Simulation summary

Task: estimate the HSE06-D3//r²SCAN+rVV10 result for HfF₄ on α-cristobalite SiO₂(101) with 2.4 trimethylsiloxy and 2.4 OH groups per nm² (coverage 0.61 per nm², intact) (remark: not checked against measurements; distant slab atoms move, so it may depend on the cell's size; one of several forms of this termination).
Answer: adsorption energy, negative when adsorption is favourable -1.16 eV